{"formula": "zinc-blende boron monoarsenide", "case": "As antisite on the B site paired with an interstitial H atom, q = +1, C3v", "xc": "DFT (r2SCAN)", "remark": "the cell may be too small", "length of the H–As bond at the defect center in a supercell of 64 lattice sites with single-k-point sampling [angstrom]": 1.537, "net spin magnetic moment [μB]": 0}
{"formula": "CuAu-I ordered InGaAs2", "sg": "P-4m2", "case": "Zn on Ga's site next to interstitial H, In and Ga in alternate (001) planes (the real alloy is mostly random), charge 0, Cs symmetry", "xc": "RPBE at r2SCAN's lattice", "length of the H–As bond at the defect center in a supercell of 64 lattice sites with single-k-point sampling [angstrom]": 1.541}